First-principles data

Q: What does r2SCAN give for CaSeO$_4$ (space group #13)?
A: The total magnetic moment per atom is 0.0 μ_B/atom.

Q: What does r2SCAN+rVV10 give for TiAlAs$_2$ (space group #31)?
A: The total magnetic moment per atom is 0.0 μ_B/atom.

Task: estimate the r2SCAN+rVV10 result for BiMoS$_3$ (space group #147).
Answer: total magnetic moment per atom 0.0 μ_B/atom

Task: estimate the r2SCAN result for Mg$_2$Ga$_2$O$_3$ (space group #12).
Answer: total magnetic moment per atom 0.0 μ_B/atom